Computed values

Within r2SCAN meta-GGA, the (100) surface of ZrHf3N3 (space group I-43m) is found to have an E_surf of 1.58 J/m².